DFT results

cubic silver orthophosphate (P-43n, cubic), ε_[001] = -1.6%, uniaxial
functional: DFT (PBEsol)
photon energy at which the absorption coefficient reaches 10 μm⁻¹: 3.559 eV
reflectance at 589 nm: 15.51 %
index of refraction at 589 nm: 2.281
extinction coefficient κ (λ = 589 nm): 0.186
index of refraction at 193 nm: 1.831
extinction coefficient κ (λ = 193 nm): 0.980
observed: unstrained Ag3PO4 (cubic H2_1, P-43n): refractive index 1.975 (at 589 nm)

monoclinic bismuth selenobromide (P2$_{1}$/m, monoclinic), in the unit cell of BiSeI
functional: r²SCAN+D3(BJ)
photon energy at which the absorption coefficient reaches 10 μm⁻¹: 2.760 eV
reflectance at 589 nm: 27.12 %
index of refraction at 589 nm: 3.173
extinction coefficient κ (λ = 589 nm): 0.045
index of refraction at 193 nm: 0.314
extinction coefficient κ (λ = 193 nm): 1.638